Compound; Space group; Functional; Remark; Volume per atom [Å³ per atom]
NiSi₂Ti; No. 31; CHGNet 0.3.0 (machine-learned potential); doubtful: it relaxed to a cell whose proportions differ from the given one's by over 8%; 13